Q: What does HSEsol give for 3R-copper aluminum oxide?
A: The calculated Eg is 3.5 eV.

Task: estimate the PET-OMAD-S (machine-learned potential) result for Mg5Ti3 (I4/mmm).
Answer: min. optical phonon freq. at Γ (imag. as negative) 136.0 cm⁻¹

Task: estimate the r²SCAN result for GaInAg2Se2Te2 (#5) (ε_biax = +3% in the (001) plane, all other strains zero) (remark: without LO-TO splitting).
Answer: ω_max(Γ) 203 cm⁻¹

Q: What does MACE-MPA-0 (machine-learned potential) give for Cd2GeS4 (#121)?
A: The bulk modulus B is 30 GPa.

Q: What does r²SCAN give for SrSiF6 (Fm-3m)?
A: The cell volume per atom is 17 Å³ per atom.

Task: estimate the r²SCAN result for Nb4Ni4SiGe3 (I4mm) (-0.75% uniaxial strain along [110]).
Answer: min. optical phonon freq. at Γ (imag. as negative) 109.2 cm⁻¹

Q: What does GGA-PBEsol give for ZnPbSeTe (#9) (in the unit cell of CdZnSeTe)?
A: The min. optical phonon freq. at Γ (imag. as negative) is 12.78 cm⁻¹.

Q: What does GGA-PBEsol give for SnAlNaTeSe3 (#1)?
A: The cell volume per atom is 31 Å³ per atom.

Q: What does r²SCAN give for CrAlF6 (R-3)?
A: The calculated Eg is 3.4 eV.

Task: estimate the GGA-PBEsol result for Zn2Si2P3Sb (#5) (in the unit cell of Cd2Si2P3Sb).
Answer: min. optical phonon freq. at Γ (imag. as negative) 82.39 cm⁻¹

Task: estimate the PET-OMat-S (machine-learned potential) result for BiSc2S4 (#12) (remark: without LO-TO splitting).
Answer: ω_max(Γ) 310 cm⁻¹

Task: estimate the MACE-MPA-0 (machine-learned potential) result for Pt6Te3Se (#146).
Answer: cell volume per atom 21 Å³ per atom